First-principles data

LDA (VWN) run on Ta2WMoN4 (space group P3m1) finished: electronic density of states near the Fermi level (within about 0.2 eV) = 0.308 states/eV per atom
hybrid DFT (HSE06) run on ordered SrS0.5Te0.5 (space group P4/nmm) finished: calculated energy band gap = 2.8 eV
SCAN0 run on C8H4N2 (space group P21/c) finished: calculated minimum vertical band gap = 5.206 eV
rVV10 run on C5H5NO3S (space group P21/c), at 3 GPa finished: effective mass of electrons = 1.83 m_e